Formula & Case & Method & Remark & Result \\
\hline
(-111) facet of monoclinic HfO$_2$ bearing 2.3 terminal and 2.3 bridging hydroxyl (OH) groups per square nanometer & reaction O-H* + MoF6 → O-MoF5* + HF (with that O pulled off the surface), 1.31 nm² cell, gas at 10 Pa & transition-state theory on rev-vdW-DF2//r²SCAN+rVV10 & this method missed its lab check on sticking probabilities; a lower path may exist; with estimated vibrations & log10 of the reverse rate constant in s⁻¹ (250 °C) 9.8; log10 of the reaction probability per collision (250 °C) 0.0 \\
clean TiN(100) surface & Mo(CO)6 adsorbed on a full inhibitor layer of methanesulfonic acid (bound by MeSO3H → CH3SO3* + ½ H2; 5.6 per nm²), 1.78 nm² cell & transition-state theory on optB88-vdW//r²SCAN+rVV10 & not checked against measurements; with estimated vibrations & log10 of the rate constant of molecular desorption in s⁻¹ (150 °C) 12.2; log10 of the rate constant of molecular desorption in s⁻¹ (250 °C) 13.0 \\
bare Cu(111) surface & (cyclopentadienyl)tris(dimethylamido)hafnium adsorbed on a full inhibitor layer of butanoic acid (bound by nPrCOOH → C4H7O2* + ½ H2; 6.1 per nm²), 1.48 nm² cell & optB88-vdW//r²SCAN+rVV10 & not checked against measurements & molecular adsorption energy (negative if bound) -0.75 eV \\
θ-TaN(0001) surface with NH at full coverage in place of the next N layer & MoF6 adsorbed, 0.89 nm² cell, gas at 10 Pa & transition-state theory on optB88-vdW//r²SCAN+rVV10 & not checked against measurements; includes a rearrangement of the surface; its electronic state is in doubt & log10 of the equilibrium fractional coverage by the intact molecule, ignoring reactions (250 °C) -0.1 \\